Computed values

- Hf2MnVPt4 in #65, in the unit cell of Mo2MnVPt4: N12 DOS within ~0.2 eV of E_F 0.801 states/eV per atom, spin polarization P close to the Fermi level -11.21 %, largest atomic spin magnetic moment 2.495 Bohr magnetons
- Mg6Ga2N in #225: HSE12s cell volume per atom 18 Å³/atom
- ordered Zr0.5Ti0.5B2 in #191, (1,1) superlattice: HISS cell volume per atom 9 Å³/atom
- Zn (zinc) in #166: HSE06 DOS within ~0.2 eV of E_F 0.241 states/eV per atom, mean Fermi speed 14.04 10⁵ m/s
- Pd2PtSn in P4/mmm, -1.5% biaxial strain in the (001) plane: HSE06 softest optical mode frequency at q = 0 (negative if unstable) 90.41 cm^-1
- KLiTe in #194: rev-vdW-DF2 E_form -1.1 eV/atom
- ordered Mg0.5Cd0.25Zn0.25Te0.25Se0.75 in #25: LDA cell volume per atom 27 Å³/atom
- BaSr2As2 in #164: B1WC computed band gap 2.1 eV